At the r²SCAN shifted to the HSE06 gap+SOC level, NaBi(SO₄)₂ in P2₁/m shows a photon energy hν at the 1 per micron onset of direct absorption of 4.89 eV, a calculated absorption edge offset above Eg of 0.10 eV, a photon energy hν at the 10 per micron onset of direct absorption of 4.95 eV, a direct absorption coefficient at 589 nm of 0.00 per μm and a theoretical maximum power conversion efficiency of a 0.5 μm thick solar cell from direct absorption of 0.0 %.
According to r²SCAN shifted to the HSE06 gap, CdPaPuO₆ in P4₂nm has a photon energy hν at the 1 per micron onset of direct absorption of 3.17 eV, a calculated absorption edge offset above Eg of 0.19 eV, a photon energy hν at the 10 per micron onset of direct absorption of 4.46 eV, a direct absorption coefficient at 589 nm of 0.00 per μm and a theoretical maximum power conversion efficiency of a 0.5 μm thick solar cell from direct absorption of 2.6 %.
At the r²SCAN+rVV10 shifted to the HSE06 gap level, CsLiPbCl₆ in P312 shows a photon energy hν at the 1 per micron onset of direct absorption of 3.05 eV, a calculated absorption edge offset above Eg of 0.08 eV, a photon energy hν at the 10 per micron onset of direct absorption of 3.17 eV, a direct absorption coefficient at 589 nm of 0.00 per μm and a theoretical maximum power conversion efficiency of a 0.5 μm thick solar cell from direct absorption of 4.2 %.
According to r²SCAN+rVV10 shifted to the HSE06 gap, AsO₂ in P2₁/m has a photon energy hν at the 1 per micron onset of direct absorption of 5.12 eV, a calculated absorption edge offset above Eg of 0.15 eV, a photon energy hν at the 10 per micron onset of direct absorption of 5.16 eV, a direct absorption coefficient at 589 nm of 0.00 per μm and a theoretical maximum power conversion efficiency of a 0.5 μm thick solar cell from direct absorption of 0.0 %.
At the r²SCAN shifted to the HSE06 gap+SOC level, RbPb₃Cl₇ in C2/m shows a photon energy hν at the 1 per micron onset of direct absorption of 3.69 eV, a calculated absorption edge offset above Eg of 0.17 eV, a photon energy hν at the 10 per micron onset of direct absorption of 3.78 eV, a direct absorption coefficient at 589 nm of 0.00 per μm and a theoretical maximum power conversion efficiency of a 0.5 μm thick solar cell from direct absorption of 0.6 %.
According to r²SCAN+rVV10 shifted to the HSE06 gap, C₇H₁₂O₆ in P2₁ has a photon energy hν at the 1 per micron onset of direct absorption of 6.13 eV, a calculated absorption edge offset above Eg of 0.10 eV, a photon energy hν at the 10 per micron onset of direct absorption of 7.04 eV, a direct absorption coefficient at 589 nm of 0.00 per μm and a theoretical maximum power conversion efficiency of a 0.5 μm thick solar cell from direct absorption of 0.0 %.
According to r²SCAN+rVV10 shifted to the HSE06 gap, Rb₃NaTh₂S₆ in C2/m has a photon energy hν at the 1 per micron onset of direct absorption of 4.04 eV, a calculated absorption edge offset above Eg of 0.15 eV, a photon energy hν at the 10 per micron onset of direct absorption of 4.21 eV, a direct absorption coefficient at 589 nm of 0.00 per μm and a theoretical maximum power conversion efficiency of a 0.5 μm thick solar cell from direct absorption of 0.0 %.
According to r²SCAN+U+rVV10 shifted to the HSE06 gap, Ta₂VF₁₂ in P-1 has a photon energy hν at the 1 per micron onset of direct absorption of 3.10 eV, a calculated absorption edge offset above Eg of 0.04 eV, a photon energy hν at the 10 per micron onset of direct absorption of 3.18 eV, a direct absorption coefficient at 589 nm of 0.00 per μm and a theoretical maximum power conversion efficiency of a 0.5 μm thick solar cell from direct absorption of 2.7 %.
At the r²SCAN shifted to the HSE06 gap level, Li₂PbSiS₄ in I-42m shows a photon energy hν at the 1 per micron onset of direct absorption of 3.10 eV, a calculated absorption edge offset above Eg of 0.05 eV, a photon energy hν at the 10 per micron onset of direct absorption of 3.24 eV, a direct absorption coefficient at 589 nm of 0.00 per μm and a theoretical maximum power conversion efficiency of a 0.5 μm thick solar cell from direct absorption of 3.4 %.
At the r²SCAN+U shifted to the HSE06 gap level, NaCo(SO₄)F·2H₂O in P2₁/m shows a photon energy hν at the 1 per micron onset of direct absorption of 5.65 eV, a calculated absorption edge offset above Eg of 0.55 eV, a photon energy hν at the 10 per micron onset of direct absorption of 7.21 eV, a direct absorption coefficient at 589 nm of 0.00 per μm and a theoretical maximum power conversion efficiency of a 0.5 μm thick solar cell from direct absorption of 0.0 %.
According to r²SCAN+rVV10 shifted to the HSE06 gap, Fr4TiSe4 in I-42m has a photon energy hν at the 1 per micron onset of direct absorption of 3.09 eV, a calculated absorption edge offset above Eg of 0.01 eV, a photon energy hν at the 10 per micron onset of direct absorption of 3.32 eV, a direct absorption coefficient at 589 nm of 0.00 per μm and a theoretical maximum power conversion efficiency of a 0.5 μm thick solar cell from direct absorption of 3.5 %.
According to r²SCAN+rVV10 shifted to the HSE06 gap, CsMgPS₄ in P2₁/m has a photon energy hν at the 1 per micron onset of direct absorption of 3.80 eV, a calculated absorption edge offset above Eg of 0.34 eV, a photon energy hν at the 10 per micron onset of direct absorption of 4.65 eV, a direct absorption coefficient at 589 nm of 0.00 per μm and a theoretical maximum power conversion efficiency of a 0.5 μm thick solar cell from direct absorption of 0.3 %.
According to r²SCAN shifted to the HSE06 gap, RbC2O2 in C2/m has a photon energy hν at the 1 per micron onset of direct absorption of 4.49 eV, a calculated absorption edge offset above Eg of 0.29 eV, a photon energy hν at the 10 per micron onset of direct absorption of 4.83 eV, a direct absorption coefficient at 589 nm of 0.00 per μm and a theoretical maximum power conversion efficiency of a 0.5 μm thick solar cell from direct absorption of 0.0 %.
According to r²SCAN shifted to the HSE06 gap, Sr₂Cu(SeO₃)₂Cl₂ in P2₁/c has a photon energy hν at the 1 per micron onset of direct absorption of 3.71 eV, a calculated absorption edge offset above Eg of 0.02 eV, a photon energy hν at the 10 per micron onset of direct absorption of 4.15 eV, a direct absorption coefficient at 589 nm of 0.00 per μm and a theoretical maximum power conversion efficiency of a 0.5 μm thick solar cell from direct absorption of 0.3 %.
According to r²SCAN shifted to the HSE06 gap, BiAlO3 in C2/c has a photon energy hν at the 1 per micron onset of direct absorption of 3.51 eV, a calculated absorption edge offset above Eg of 0.08 eV, a photon energy hν at the 10 per micron onset of direct absorption of 4.51 eV, a direct absorption coefficient at 589 nm of 0.00 per μm and a theoretical maximum power conversion efficiency of a 0.5 μm thick solar cell from direct absorption of 1.1 %.
At the r²SCAN+rVV10 shifted to the HSE06 gap level, SrB₂O(OH)₆·2H₂O in P-1 shows a photon energy hν at the 1 per micron onset of direct absorption of 7.50 eV, a calculated absorption edge offset above Eg of 0.40 eV, a photon energy hν at the 10 per micron onset of direct absorption of 8.61 eV, a direct absorption coefficient at 589 nm of 0.00 per μm and a theoretical maximum power conversion efficiency of a 0.5 μm thick solar cell from direct absorption of 0.0 %.